crystal; symmetry; system; method; remark; avg. 1NN radial relaxation around the defect (+ outward, − inward) [angstrom]; maximum displacement of a host atom from its unrelaxed position [angstrom]
Ga3BNP3; Amm2; neutral vacancy on the N sublattice, 48-atom cell; DFT (r2SCAN); -; -0.060; 0.250
LaVO3; R-3c; neutral La-on-vanadium antisite defect, 30-atom cell; DFT (r2SCAN); not the ground state; 0.258; 0.345
LaCo12B6; R-3m; neutral vacancy on the Co sublattice (3-fold site), 38-atom cell; DFT (PBEsol); -; -0.029; 0.079
Hf2Pd9Bi; P4/mmm; neutral Hf-on-Pd antisite defect (site 2 of 4), 24-atom cell; DFT (r2SCAN); -; 0.051; 0.190
Ba3LaS4; P2/c; neutral Ba vacancy (site 3 of 3), 32-atom cell; DFT (r2SCAN); -; 0.071; 0.105
Sc6AlN7; C2/m; neutral vacancy on the N sublattice (site 4 of 4), 42-atom cell; DFT (r2SCAN); -; 0.088; 0.150
TiRuZn; I4mm; neutral vacancy on the Zn sublattice, 27-atom cell; DFT (r2SCAN); -; -0.062; 0.370
Li4ZnN2; R-3m; neutral vacancy on the N sublattice, 28-atom cell; DFT (r2SCAN); -; 0.147; 0.328
InGa6Sb7; P1; neutral vacancy on the Sb sublattice (site 4 of 4), 28-atom cell; DFT (r2SCAN); -; -0.314; 1.177
HfZrS3Te; P-3m1; neutral S vacancy (site 2 of 3), 36-atom cell; r2SCAN+D3(BJ); -; 0.368; 0.386
Yb3Pd4; R-3; neutral Yb-on-Pd antisite (site 1 of 3), 28-atom cell; DFT (PBEsol); -; 0.173; 0.238
ScMnPt2; P4/mmm; neutral Mn vacancy, 32-atom cell; DFT (r2SCAN); -; -0.034; 0.186